Calculated properties

Sc2Se3 (scandium(III) selenide) (P-1, #2) by DFT (r2SCAN) -> electron density of states mass 3.3 m_e, effective density of conduction states at 300 K 1.5e+20 per cm³, distance to the next conduction band 0.09 eV, hole mass 0.55 m_e, hole density of states mass 0.85 m_e, effective density of valence states at 300 K 2e+19 per cm³
K4P4O12·2H2O (P-1, #2) by DFT (r2SCAN) -> electron density of states mass 0.55 m_e, effective density of conduction states at 300 K 1e+19 per cm³, distance to the next conduction band 1.01 eV, hole density of states mass 16 m_e, effective density of valence states at 300 K 1.5e+21 per cm³, distance to the next valence band 0.00 eV
Sm2(CN2)NCl (Cmmm) by DFT (r2SCAN) -> electron density of states mass 0.76 m_e, effective density of conduction states at 300 K 1.7e+19 per cm³, distance to the next conduction band 0.80 eV, hole mass 1.3 m_e, hole density of states mass 1.6 m_e, effective density of valence states at 300 K 5.3e+19 per cm³
Co2Sr2LiN3 (C2/c, #15) by DFT (r2SCAN) -> electron density of states mass 7.0 m_e, effective density of conduction states at 300 K 4.6e+20 per cm³, distance to the next conduction band of its spin 0.12 eV, hole mass 1.6 m_e, hole density of states mass 5.1 m_e, effective density of valence states at 300 K 2.9e+20 per cm³
Cu2SrO3 (Cmmm, #65) by DFT (r2SCAN) -> electron density of states mass 12 m_e, effective density of conduction states at 300 K 1e+21 per cm³, distance to the next conduction band of its spin 0.00 eV, hole mass 1.2 m_e, hole density of states mass 7.5 m_e, effective density of valence states at 300 K 5.1e+20 per cm³
Tl2AsOF5 (I4mm, #107) by r²SCAN+rVV10 -> electron density of states mass 1.2 m_e, effective density of conduction states at 300 K 3.2e+19 per cm³, distance to the next conduction band 1.03 eV, hole mass 1.5 m_e, hole density of states mass 3.1 m_e, effective density of valence states at 300 K 1.4e+20 per cm³
NaMg2InF8 (Cmmm) by DFT (r2SCAN) -> electron density of states mass 0.66 m_e, effective density of conduction states at 300 K 1.3e+19 per cm³, distance to the next conduction band 4.29 eV, hole mass 19 m_e, hole density of states mass 27 m_e, effective density of valence states at 300 K 3.5e+21 per cm³
Mn(BH4)2 (manganese borohydride) (P-4n2, #118) by DFT (r2SCAN) -> electron density of states mass 2.7 m_e, effective density of conduction states at 300 K 1.1e+20 per cm³, distance to the next conduction band of its spin 0.36 eV, hole mass 8.5 m_e, hole density of states mass 6.4 m_e, effective density of valence states at 300 K 4.1e+20 per cm³
Ti2MnBa3O9 (P6_3mc, #186) by r²SCAN+U -> electron density of states mass 14 m_e, effective density of conduction states at 300 K 1.3e+21 per cm³, distance to the next conduction band of its spin 0.00 eV, hole mass 2.5 m_e, hole density of states mass 2.3 m_e, effective density of valence states at 300 K 8.5e+19 per cm³
MnP3O9 (P212121) by r²SCAN+U -> electron density of states mass 18 m_e, effective density of conduction states at 300 K 2e+21 per cm³, distance to the next conduction band of its spin 0.00 eV, hole mass 7.9 m_e, hole density of states mass 7.1 m_e, effective density of valence states at 300 K 4.7e+20 per cm³
HfNa2S3 (C2/m, #12) by DFT (r2SCAN) -> electron density of states mass 0.84 m_e, effective density of conduction states at 300 K 1.9e+19 per cm³, distance to the next conduction band 0.27 eV, hole mass 0.97 m_e, hole density of states mass 1.5 m_e, effective density of valence states at 300 K 4.7e+19 per cm³
Zr2ON2 (P1, #1) by DFT (r2SCAN) -> electron density of states mass 0.75 m_e, effective density of conduction states at 300 K 1.6e+19 per cm³, distance to the next conduction band 0.62 eV, hole mass 1.8 m_e, hole density of states mass 3.6 m_e, effective density of valence states at 300 K 1.7e+20 per cm³
Ba3ZnRuIrO9 (P-3m1) by DFT (r2SCAN) -> electron density of states mass 6.9 m_e, effective density of conduction states at 300 K 4.5e+20 per cm³, distance to the next conduction band of its spin 0.00 eV, hole mass 6.7 m_e, hole density of states mass 5.5 m_e, effective density of valence states at 300 K 3.2e+20 per cm³
cubic spinel cobalt ferrite by r²SCAN+U -> electron density of states mass 1.5 m_e, effective density of conduction states at 300 K 4.6e+19 per cm³, distance to the next conduction band of its spin 0.00 eV, distance to the conduction bottom of the other spin 2.23 eV, hole mass 1.8 m_e, hole density of states mass 2.3 m_e
Tl2Te3 (dithallium tritelluride) (C2/c, #15) by r²SCAN+rVV10 -> electron density of states mass 0.45 m_e, effective density of conduction states at 300 K 7.6e+18 per cm³, distance to the next conduction band 0.53 eV, hole mass 0.37 m_e, hole density of states mass 2.3 m_e, effective density of valence states at 300 K 9e+19 per cm³
Zn4AsNBr2 (I-4, #82) by DFT (r2SCAN) -> electron density of states mass 0.17 m_e, effective density of conduction states at 300 K 1.8e+18 per cm³, distance to the next conduction band 1.51 eV, hole mass 0.89 m_e, hole density of states mass 3.9 m_e, effective density of valence states at 300 K 2e+20 per cm³
Cs3P6N11 (P4_132, #213) by DFT (r2SCAN) -> electron density of states mass 1.9 m_e, effective density of conduction states at 300 K 6.7e+19 per cm³, distance to the next conduction band 0.00 eV, hole mass 2.0 m_e, hole density of states mass 1.7 m_e, effective density of valence states at 300 K 5.7e+19 per cm³
YbNa3Si2O7 (P6_3/m, #176) by DFT (r2SCAN) -> electron density of states mass 17 m_e, effective density of conduction states at 300 K 1.7e+21 per cm³, distance to the next conduction band of its spin 0.00 eV, hole density of states mass 26 m_e, effective density of valence states at 300 K 3.3e+21 per cm³, distance to the next valence band of its spin 0.00 eV
C26H19N3O6 (C2, #5) by r²SCAN+rVV10 -> electron density of states mass 6.3 m_e, effective density of conduction states at 300 K 4e+20 per cm³, distance to the next conduction band 1.21 eV, hole mass 2.8 m_e, hole density of states mass 4.1 m_e, effective density of valence states at 300 K 2.1e+20 per cm³
KFe2HSe4O12 (P2, #3) by r²SCAN+U -> electron density of states mass 8.4 m_e, effective density of conduction states at 300 K 6.1e+20 per cm³, distance to the next conduction band of its spin 0.00 eV, distance to the conduction bottom of the other spin 0.04 eV, hole mass 6.9 m_e, hole density of states mass 4.8 m_e
rhombohedral lead metaniobate (R3m, #160) by DFT (r2SCAN) -> electron density of states mass 16 m_e, effective density of conduction states at 300 K 1.6e+21 per cm³, distance to the next conduction band 0.27 eV, hole mass 2.5 m_e, hole density of states mass 10 m_e, effective density of valence states at 300 K 8.2e+20 per cm³
Nb2Mg2AgO8 (P-1, #2) by DFT (r2SCAN) -> electron density of states mass 14 m_e, effective density of conduction states at 300 K 1.3e+21 per cm³, distance to the next conduction band of its spin 0.04 eV, hole mass 6.9 m_e, hole density of states mass 7.4 m_e, effective density of valence states at 300 K 5e+20 per cm³
Nb2Mn4O9 (Cc, #9) by r²SCAN+U -> electron density of states mass 7.4 m_e, effective density of conduction states at 300 K 5.1e+20 per cm³, distance to the next conduction band of its spin 0.01 eV, hole mass 11 m_e, hole density of states mass 9.8 m_e, effective density of valence states at 300 K 7.8e+20 per cm³
C12H16CdN2O10 (P-1, #2) by r²SCAN+rVV10 -> electron density of states mass 7.0 m_e, effective density of conduction states at 300 K 4.6e+20 per cm³, distance to the next conduction band 0.39 eV, hole mass 5.6 m_e, hole density of states mass 8.6 m_e, effective density of valence states at 300 K 6.3e+20 per cm³
SnMnBa2O6 (Fm-3m, #225) by r²SCAN+U -> electron density of states mass 0.44 m_e, effective density of conduction states at 300 K 7.3e+18 per cm³, distance to the next conduction band of its spin 0.74 eV, hole mass 1.9 m_e, hole density of states mass 4.1 m_e, effective density of valence states at 300 K 2.1e+20 per cm³
Mo4Yb2BaO16 (C2/c, #15) by DFT (r2SCAN) -> electron density of states mass 21 m_e, effective density of conduction states at 300 K 2.4e+21 per cm³, distance to the next conduction band of its spin 0.00 eV, distance to the conduction bottom of the other spin 2.77 eV, hole mass 6.9 m_e, hole density of states mass 6.1 m_e
Ca6AsN2I3 (C2/m, #12) by r²SCAN+rVV10 -> electron density of states mass 1.4 m_e, effective density of conduction states at 300 K 4.3e+19 per cm³, distance to the next conduction band 0.31 eV, hole mass 7.4 m_e, hole density of states mass 7.7 m_e, effective density of valence states at 300 K 5.4e+20 per cm³
AgAsO3 (R-3, #148) by DFT (r2SCAN) -> electron density of states mass 0.28 m_e, effective density of conduction states at 300 K 3.8e+18 per cm³, distance to the next conduction band 3.63 eV, hole mass 1.8 m_e, hole density of states mass 7.9 m_e, effective density of valence states at 300 K 5.6e+20 per cm³
C17H14CuN3S (P-1, #2) by r²SCAN+rVV10 -> electron density of states mass 7.8 m_e, effective density of conduction states at 300 K 5.5e+20 per cm³, distance to the next conduction band 0.02 eV, hole mass 5.4 m_e, hole density of states mass 6.1 m_e, effective density of valence states at 300 K 3.8e+20 per cm³
Al2BaTe4 (Cccm, #66) by r²SCAN+rVV10 -> electron density of states mass 0.33 m_e, effective density of conduction states at 300 K 4.8e+18 per cm³, distance to the next conduction band 1.01 eV, hole mass 0.84 m_e, hole density of states mass 2.4 m_e, effective density of valence states at 300 K 9.5e+19 per cm³
Np2NaCsCl8 (C2/m, #12) by r²SCAN+rVV10 -> electron density of states mass 9.5 m_e, effective density of conduction states at 300 K 7.3e+20 per cm³, distance to the next conduction band of its spin 0.00 eV, distance to the conduction bottom of the other spin 0.76 eV, hole mass 8.3 m_e, hole density of states mass 4.7 m_e
LiEuS2O8 (P-4n2, #118) by DFT (r2SCAN) -> electron density of states mass 3.9 m_e, effective density of conduction states at 300 K 1.9e+20 per cm³, distance to the next conduction band of its spin 0.03 eV, distance to the conduction bottom of the other spin 4.06 eV, hole mass 25 m_e, hole density of states mass 19 m_e